{"formula": "tungsten phosphide", "sg": "P6̄m2", "case": "+3% (0001) biaxial strain, out-of-plane dimension fixed", "xc": "PET-OMat-S (machine-learned potential)", "lowest optical phonon frequency at Γ (imaginary shown as negative) [cm^-1]": 309.9}
{"formula": "CuPt-ordered Ga₂PAs", "sg": "R3m", "case": "same cell size and shape as Al₂PAs", "xc": "SevenNet-l3i5 (machine-learned potential)", "lowest optical phonon frequency at Γ (imaginary shown as negative) [cm^-1]": 73.40}
{"formula": "Li8SnO6", "sg": "R-3", "xc": "PET-OMat-S+D3(BJ) (machine-learned potential)", "lowest optical phonon frequency at Γ (imaginary shown as negative) [cm^-1]": 206.1}
{"formula": "NiTiSi₂", "sg": "P4/mmm", "xc": "PBEsol", "lowest optical phonon frequency at Γ (imaginary shown as negative) [cm^-1]": 63.37}
{"formula": "MnGa2O4", "sg": "Fd-3m", "xc": "PBEsol", "lowest optical phonon frequency at Γ (imaginary shown as negative) [cm^-1]": 128.2}
{"formula": "ZnMgSe₂", "sg": "P4̄m2", "xc": "PET-MAD-S 1.6 (machine-learned potential)", "lowest optical phonon frequency at Γ (imaginary shown as negative) [cm^-1]": 78.67}
{"formula": "NiAs-type manganese selenide", "case": "biaxial ε_∥ = +1%, (0001) plane", "xc": "PBE", "lowest optical phonon frequency at Γ (imaginary shown as negative) [cm^-1]": 77.63}
{"formula": "SnGeSe₂", "sg": "R3̄m", "case": "uniaxial strain ∥ [112̄0]: +2.4%", "xc": "PET-OMat-S (machine-learned potential)", "lowest optical phonon frequency at Γ (imaginary shown as negative) [cm^-1]": -90.48}